First-principles data

Calculations on gaseous BBr3(OMe2) (name: tribromo(dimethyl ether)boron) with PBE0-D3(BJ)//ωB97X-D3(BJ) (remark: not checked against measurements) yield an IP_vert of 9.12 eV, an adiabatic ionisation energy of 8.86 eV, an EA (adiabatic, anion made up of loosely associated fragments) of 2.03 eV and a vertical photodetachment energy of the anion (loosely associated fragments) of 4.80 eV.

Calculations on gaseous SiF(SH) (name: fluoro(sulfanyl)silicon) with CCSD(T)//ωB97X-D3(BJ) (remark: not checked against measurements) yield an IP_vert of 9.72 eV, an adiabatic ionisation energy of 9.42 eV, a vertical first electron affinity of 0.28 eV, an electron affinity E(optimized neutral) − E(optimized anion) of 0.58 eV and a VDE (anion) of 1.11 eV.

With CCSD(T)//ωB97X-D3(BJ), we obtain for gaseous TaH2Cl (name: chlorodihydridotantalum) (remark: not checked against measurements) an IP_vert of 8.02 eV, an adiabatic ionisation energy of 7.76 eV and a vertical first electron affinity of 0.90 eV.

Calculations on gaseous PH2(CF3) (name: (trifluoromethyl)phosphine) with ωB97M-V//ωB97X-D3(BJ) yield an IP_vert of 11.08 eV.

With B2GP-PLYP-D3(BJ)//ωB97X-D3(BJ), we obtain for gaseous SiMe(OMe)2 (name: dimethoxo(methyl)silicon) (remark: not checked against measurements) an IP_vert of 7.35 eV, an adiabatic ionisation energy of 5.85 eV, a vertical first electron affinity of 0.37 eV, an electron affinity E(optimized neutral) − E(optimized anion) of 1.03 eV and a VDE (anion) of 1.80 eV.

With B2GP-PLYP-D3(BJ)//ωB97X-D3(BJ), we obtain for gaseous HfCl2(OH) (name: dichloro(hydroxo)hafnium) (remark: not checked against measurements) an IP_vert of 7.58 eV, an adiabatic ionisation energy of 7.34 eV, a vertical first electron affinity of 0.96 eV, an electron affinity E(optimized neutral) − E(optimized anion) of 1.06 eV and a VDE (anion) of 1.36 eV.

With CCSD(T)//ωB97X-D3(BJ), we obtain for gaseous SiBr3 (name: tribromosilyl radical) (remark: not checked against measurements) an IP_vert of 8.65 eV, a vertical first electron affinity of 2.17 eV, an electron affinity E(optimized neutral) − E(optimized anion) of 3.13 eV and a VDE (anion) of 3.84 eV.

Calculations on gaseous ZrCl3(O2CH) (name: trichloro(formato)zirconium) with ωB97M-V//ωB97X-D3(BJ) (remark: not checked against measurements) yield an IP_vert of 11.56 eV, an adiabatic ionisation energy of 10.57 eV, a vertical first electron affinity of 1.04 eV, an electron affinity E(optimized neutral) − E(optimized anion) of 1.53 eV and a VDE (anion) of 2.02 eV.